First-principles data

With rev-vdW-DF2, we obtain for Mo(PF3)5 adsorbed on the Si-terminated Mo5Si3(110) surface a d_min(Mo–Si), adsorbate Mo to surface Si of 2.94 Å, a max. Mo-P bond length (adsorbate) of 2.40 Å and a max. F-P bond length (adsorbate) of 1.59 Å.
Calculations on the MoI4/MoSi2(112) adsorption system (tetragonal phase, Si-terminated, 16.9 Si/nm² preadsorbed) (in-plane cell area 1.24 nm²) with rev-vdW-DF2 (remark: the surface itself rearranges; the layer rearranges into a lower form than its reference; the layer has a lower arrangement that the search missed) yield a d_min(Mo–Si), adsorbate Mo to surface Si of 2.48 Å, a d_min(I–Si), adsorbate I to surface Si of 2.66 Å and a max. Mo-I bond length (adsorbate) of 2.88 Å.